First-principles data

A Zn atom (bonded to 5 O; 3.11 Å from the defect) at interstitial H (charge -1; as H on metal; nearest metals In at 1.9 Å, In at 2.0 Å, Ga at 2.7 Å, Ga at 2.8 Å and Zn at 3.0 Å) in a-InGaZnO4 cooled at a rate of 3 × 10¹² K/s was studied in r2SCAN (remark: such values missed their lab check; a learned potential made the glass; usually not the lowest form at this charge; the sign means little, as η is near 1), where its quadrupole coupling C_Q of ⁶⁷Zn equals 19.0 MHz and its field-gradient asymmetry η equals 1.
A Zn atom (bonded to 4 O at 1.93 to 2.09 Å) in amorphous 2:2:1 indium-gallium-zinc oxide (non-defective cell, melt-quench realization 7) was studied in HSE06 on r2SCAN geometries (remark: such values missed their lab check; a learned potential made the glass), where its quadrupole coupling C_Q of ⁶⁷Zn equals -19.4 MHz.
A Zn atom (bonded to 5 O; 2.88 Å from the defect) at interstitial H (charge -1; as H on metal; nearest metals Zn at 1.7 Å, Zn at 1.8 Å, Zn at 2.2 Å, Zn at 2.7 Å and Zn at 2.9 Å) in amorphous 1:1:4 indium-gallium-zinc oxide was studied in r2SCAN (remark: such values missed their lab check; a learned potential made the glass; usually not the lowest form at this charge), where its quadrupole coupling C_Q of ⁶⁷Zn equals -17.1 MHz and its field-gradient asymmetry η equals 0.30.
A Zn atom (bonded to 4 O; 3.03 Å from the defect) at interstitial H (charge -1; as a hydroxyl; nearest metals Zn at 2.4 Å, Zn at 2.4 Å, Zn at 2.5 Å, Ga at 2.8 Å and In at 3.0 Å) in amorphous 1:1:2 indium-gallium-zinc oxide was studied in LAK on r2SCAN geometries (remark: such values missed their lab check; a learned potential made the glass; it may ionize in a larger cell; metals trap two of the electrons, and in HSE06 such forms are almost never as stable as charge +1), where its quadrupole coupling C_Q of ⁶⁷Zn equals -12.5 MHz.
A Zn atom (neighbours O at 1.90, 1.91, 2.05 and 2.31 Å; nearest metal Ga at 3.21 Å; 3.06 Å from the defect) at an O vacancy (charge +2; the missing O was bonded to 3 In and 1 Zn; nearest metals In at 2.1 Å, In at 2.4 Å, Zn at 2.5 Å, In at 2.8 Å and Zn at 3.1 Å) in amorphous In-Ga-Zn oxide (In:Ga:Zn = 2:1:1) was studied in r2SCAN (remark: such values missed their lab check; a learned potential made the glass; includes a lasting rearrangement of the glass), where its quadrupole coupling C_Q of ⁶⁷Zn equals 32.2 MHz and its field-gradient asymmetry η equals 0.79.
A Zn atom (bonded to 4 O; 2.40 Å from the defect) at interstitial H (charge -1; as H on metal; nearest metals In at 2.0 Å, In at 2.1 Å, Zn at 2.4 Å, Zn at 2.6 Å and Zn at 2.7 Å) in amorphous In-Zn oxide (In:Zn = 1:3) was studied in HSE06 on r2SCAN geometries (remark: such values missed their lab check; a learned potential made the glass; usually not the lowest form at this charge), where its quadrupole coupling C_Q of ⁶⁷Zn equals -26.3 MHz.
Within r2SCAN, a Zn atom (bonded to 4 O; 3.08 Å from the defect) at an O vacancy holding one H (charge -1; as H on metal; the missing O was bonded to 2 Ga and 1 Zn; nearest metals Ga at 1.9 Å, Zn at 1.9 Å, Ga at 2.4 Å, Zn at 3.2 Å and Ga at 3.3 Å) in amorphous gallium-zinc oxide (1:1 Ga:Zn) (remark: such values missed their lab check; a learned potential made the glass; metals trap two of the electrons, and in HSE06 such forms are almost never as stable as charge +1) is found to have a quadrupole coupling C_Q of ⁶⁷Zn of -21.1 MHz and a field-gradient asymmetry η of 0.74.
A Zn atom (bonded to 4 O; 3.76 Å from the defect) (the higher in coupling of 2 such) at an O vacancy (charge 0; the missing O was bonded to 1 In, 1 Ga and 2 Zn; nearest metals Ga at 1.7 Å, Zn at 1.7 Å, Zn at 1.9 Å, In at 2.8 Å and Ga at 3.5 Å) in amorphous 1:3:6 indium-gallium-zinc oxide was studied in HSE06 on r2SCAN geometries (remark: such values missed their lab check; a learned potential made the glass), where its quadrupole coupling C_Q of ⁶⁷Zn equals 18.4 MHz.
Within LAK on r2SCAN geometries, a Zn atom (bonded to 4 O; 3.29 Å from the defect) at an O vacancy holding two H (charge +2; as one H on metal and a hydroxyl; the missing O was bonded to 3 In and 1 Zn; nearest metals In at 2.0 Å, Zn at 2.1 Å, In at 2.3 Å, In at 2.7 Å and Ga at 3.1 Å) in amorphous In-Ga-Zn oxide (In:Ga:Zn = 4:2:3) (remark: such values missed their lab check; a learned potential made the glass) is found to have a quadrupole coupling C_Q of ⁶⁷Zn of 12.1 MHz.
A Zn atom (neighbours O at 1.94, 1.95 and 2.14 Å; H at 1.67 Å; nearest metal Ga at 3.02 Å; 1.67 Å from the defect) at an O vacancy holding one H (charge +1; as H on metal; the missing O was bonded to 1 In, 1 Ga and 2 Zn; nearest metals Ga at 1.8 Å, Zn at 1.9 Å, In at 2.4 Å, Zn at 2.6 Å and Ga at 3.6 Å) in amorphous In-Ga-Zn oxide (In:Ga:Zn = 1:3:2) was studied in HSE06 on r2SCAN geometries (remark: such values missed their lab check; a learned potential made the glass), where its quadrupole coupling C_Q of ⁶⁷Zn equals -18.8 MHz and its field-gradient asymmetry η equals 0.86.
A Zn atom (bonded to 4 O at 1.84 to 2.11 Å) in amorphous indium-zinc oxide (1:5 In:Zn) (non-defective cell, melt-quench realization 2) was studied in LAK on r2SCAN geometries (remark: such values missed their lab check; a learned potential made the glass; the sign means little, as η is near 1), where its quadrupole coupling C_Q of ⁶⁷Zn equals -31.5 MHz.